formula & space group & theory & exfoliation energy [meV/Å²] & exfoliation energy [meV/atom] & layer states at Fermi level [per eV per atom] & layer work function [eV] & layer thickness between outermost nuclei [Å] \\
\hline
Sr2NiZn & R3m & r2SCAN+rVV10 & 45.2 & 176 & 0.69 & 2.90 & 3.95 \\